| Formula | Symmetry | System | Functional | Result |
|---|---|---|---|---|
| Cu2MgSiSe3S | Cm | (001) surface | DFT (r2SCAN) | specific surface energy 0.35 J m-2 |
| Li$_3$GdS$_3$ | P-31m | - | DFT (r2SCAN) | density ρ 3.34 g cm⁻³; energy above the convex hull of competing phases 35 meV/atom; cohesive energy (E$_{coh}$) 4.31 eV per atom |
| RaSr$_3$Ti$_4$O$_{12}$ | I4mm | - | r2SCAN+rVV10 | E$_f$ -3.47 eV per atom |
| Na6PdPb2 | R-3m | (0001) surface | DFT (r2SCAN) | work function φ 2.57 eV |